Calculated properties

Na2Pd3Se4 [Fmmm] by vdW-DF3-opt2 -> volume 22.3 Å³/atom
Cu₅Ge [R32], +1.6% equibiaxial strain in (0001) by DFT (r2SCAN) -> lattice parameter a 4.527 Å, unit-cell parameter c 12.42 Å, mass per unit volume 8.825 g cm⁻³, mean nearest-neighbor separation 2.556 Å, shortest bond length from Ge to its first coordination sphere 2.562 Å, distance from Ge to its farthest first-shell neighbor 2.613 Å
Cd₆S₄SeTe [P3m1] by PET-OMat-S (machine-learned potential) (remark: without LO-TO splitting) -> highest-frequency Γ mode without LO–TO splitting 275 cm⁻¹
RbClF₂ [R3̄m] by SevenNet-0 (machine-learned potential) (remark: doubtful: it relaxed to a cell whose proportions differ from the given one's by over 8%) -> volume 27.4 Å³/atom
BeAg2I2Br2 [Fmm2] by DFT (r2SCAN) -> volume 32.3 Å³/atom
ZrTi₂TaGe₂ [P4mm] by HISS -> DOS within ~0.2 eV of E_F 0.485 states/eV per atom
NbRh₂Zn [Immm] by DFT (PBEsol) -> computed band gap E_g 0.00 eV
Cu₃S₂ [R32], same cell size and shape as Pd₃S₂ by TM (remark: doubtful: the average over energy may be far from the value at the Fermi level itself, and can even change the other way) -> DOS within ~0.2 eV of E_F 1.113 states/eV per atom
KNaCdS₂ [I4̄m2] by DFT (PBEsol) -> ΔH_f -0.89 eV/atom
Ru2RhNiAl4 [Pmm2] by HISS -> computed band gap E_g 0.00 eV
chalcopyrite CuGaS₂, -3% axial strain along [110] at fixed cross-section by HISS+SOC -> computed band gap E_g 3.01 eV [observed: unstrained CuGaS2 (I-42d): band gap 2.43 eV]
cubic perovskite AgTaO₃ by r²SCAN+D3(BJ) (remark: without LO-TO splitting) -> highest-frequency Γ mode without LO–TO splitting 565 cm⁻¹
RbLi₂YCl₆ [R3̄] by DFT (r2SCAN) -> volume 29.3 Å³/atom
KBC [P63/mmc] by DFT (r2SCAN) -> volume 11.5 Å³/atom
Ag₃Sn [Pm3̄m] by PET-OMAD-S (machine-learned potential) -> G_VRH 22.99 GPa, E_VRH 64.45 GPa, elastic stiffness constant C11 131.4 GPa, elastic stiffness constant C12 98.08 GPa, elastic stiffness constant C44 28.50 GPa, maximum zone-centre vibrational frequency of the computational cell 171.3 cm⁻¹ [observed: Ag3Sn (Pmmn): Young's modulus 99 GPa (296 K)]
SnSi₅ [I4̄m2] by DFT (r2SCAN) -> ΔH_f 0.10 eV/atom